Computed values

r2SCAN with HSE06 band edges run on beta-Si3N4 [P63/m], interstitial Cr (remark: a lower state may be missing; a charge may not be stable; the carriers may be the host's own; a further charge may be stable) finished: maximum stable charge state = 3 e
DD-RSH-CAM run on monoclinic Al7BN8 [Cm, no. 8], B-site In (In_B), chemically ordered alloy finished: maximum stable charge state = 0.00 e